First-principles data

hexagonal Zn3Au2La in P6/mmm, No. 191 | r²SCAN | volume per atom: 19.2 Å³ per atom
triclinic MoSc5N6 in P-1, No. 2 | r²SCAN | volume per atom: 11.1 Å³ per atom
Ca4Bi2O in I4/mmm | r²SCAN | volume per atom: 26.4 Å³ per atom
rhombohedral Mg2Cu3BiO6 in R-3c, No. 167 | r²SCAN | volume per atom: 12.6 Å³ per atom
Nb2Se2S in P21/m | r²SCAN | volume per atom: 19.9 Å³ per atom
V2MoOs in Fm-3m | r²SCAN | volume per atom: 13.8 Å³ per atom
monoclinic InMg2CuSe4 in Cm, No. 8 | r²SCAN | volume per atom: 25.5 Å³ per atom
MgGaAlSe4 in I-4 | r²SCAN+rVV10 | volume per atom: 25.1 Å³ per atom
monoclinic Ce4Ge5Si2 in P2/m, No. 10 | r²SCAN | volume per atom: 22.5 Å³ per atom
cubic Mn4CdSe8 in F-43m, No. 216 | r²SCAN | volume per atom: 23.1 Å³ per atom
orthorhombic Zn2Ca in Imma, No. 74 | revTPSS | volume per atom: 20.2 Å³ per atom
monoclinic SnSe2O8 in C2/c, No. 15 | r²SCAN+rVV10 | volume per atom: 14.2 Å³ per atom
tetragonal Ni4CaP2 in P4_2/mnm, No. 136 | r²SCAN | volume per atom: 12.7 Å³ per atom
cubic Fe4YDy in F-43m, No. 216 | r²SCAN | volume per atom: 16.4 Å³ per atom
Ruddlesden-Popper Fe3Sr4O10 | r²SCAN | volume per atom: 12.0 Å³ per atom
cubic WTi3C4 in Pm-3m, No. 221 | r²SCAN | volume per atom: 10.1 Å³ per atom